Computed values

A (001) film of YIr4Ga6 (about 9 Å thick (on the ordered crystal's own axes), with Ge for the outermost Ga) was studied in DFT-PBEsol, where its average distance from each atom to its closest neighbor equals 2.501 angstrom, its distance between the outermost atomic planes equals 8.249 angstrom and its nearest-neighbor distance between a substituted site and the rest of the film equals 2.546 angstrom.

the NiNbTi (010) surface (Ima2) (film 6.1 angstroms in thickness) was studied in DFT-r2SCAN, where its average distance from each atom to its closest neighbor equals 2.464 angstrom, its film thickness measured between the outermost atomic centers equals 4.433 angstrom and its shortest interatomic distance equals 2.368 angstrom.

the Pd₂NbZr₃ (101) surface (P4/mmm) (film 12.7 angstroms in thickness) was studied in DFT-r2SCAN, where its average distance from each atom to its closest neighbor equals 2.835 angstrom, its film thickness measured between the outermost atomic centers equals 11.41 angstrom and its shortest interatomic distance equals 2.721 angstrom.

the KGeVCl₆ (112̄0) surface (P312) (film 6.5 angstroms in thickness) was studied in DFT-HSE06, where its average distance from each atom to its closest neighbor equals 2.387 angstrom, its film thickness measured between the outermost atomic centers equals 5.243 angstrom and its shortest interatomic distance equals 2.228 angstrom.

Within DFT-r2SCAN, the (100) surface of Au3InSb2 (I4/mmm) (7.9 Å film) is found to have an average distance from each atom to its closest neighbor of 2.761 angstrom, a film thickness measured between the outermost atomic centers of 6.279 angstrom and a shortest interatomic distance of 2.717 angstrom.

the barium magnesium fluoride (010) surface (Cmcm) (film 14.4 angstroms in thickness) was studied in DFT-HSE06, where its average distance from each atom to its closest neighbor equals 2.076 angstrom, its film thickness measured between the outermost atomic centers equals 12.47 angstrom and its shortest interatomic distance equals 1.922 angstrom.

Within DFT-HSE06, the Zn₃Cd₂Se₅ (100) surface (I4̄m2) (film 8.2 angstroms in thickness) is found to have an average distance from each atom to its closest neighbor of 2.476 angstrom, a film thickness measured between the outermost atomic centers of 6.864 angstrom and a shortest interatomic distance of 2.413 angstrom.

Within DFT-r2SCAN, the Ga₃RuY₃Ge₂ (101̄0) surface (P6̄2m) (film 11.9 angstroms in thickness) is found to have an average distance from each atom to its closest neighbor of 2.710 angstrom, a film thickness measured between the outermost atomic centers of 10.63 angstrom and a shortest interatomic distance of 2.607 angstrom.